{"compound": "wurtzite magnesium telluride", "system": "O(i)⁰ center, calculated in a cell of 36 atoms", "method": "DFT (PBEsol)", "largest host-atom relaxation distance [Å]": 0.924}
{"compound": "ordered In0.2Al0.8P", "space_group": "Cm, No. 8", "system": "Al(i)⁰ center, calculated in a cell of 30 atoms", "method": "DFT (PBE)", "largest host-atom relaxation distance [Å]": 0.135}
{"compound": "layered LCO", "system": "H(i)⁰ center, 28-atom supercell at +2% (0001) epitaxial strain", "method": "DFT (PBE)", "largest host-atom relaxation distance [Å]": 0.405}
{"compound": "YAlO3", "space_group": "R32", "system": "neutral H interstitial, 40-atom cell", "method": "DFT (PBEsol)", "largest host-atom relaxation distance [Å]": 1.078}
{"compound": "ordered In0.4Ga0.6Sb", "space_group": "Cm, No. 8", "system": "Ga(i)⁰ center, calculated in a cell of 30 atoms", "method": "DFT (r2SCAN)", "largest host-atom relaxation distance [Å]": 0.123}
{"compound": "ZrN", "space_group": "I4/mmm", "system": "neutral H interstitial, under -0.75% of biaxial strain in the (001) plane, 32-atom cell", "method": "DFT (PBE)", "largest host-atom relaxation distance [Å]": 0.133}
{"compound": "ordered Hf0.75Zr0.25N", "space_group": "I4/mmm, No. 139", "system": "C(i)⁰ center, calculated in a cell of 32 atoms", "method": "DFT (PBE)", "largest host-atom relaxation distance [Å]": 1.429}
{"compound": "ordered K0.5Na0.5BrF4", "space_group": "I422, No. 97", "system": "Br(i)⁰ center, calculated in a cell of 24 atoms", "method": "DFT (PBE)", "largest host-atom relaxation distance [Å]": 1.351}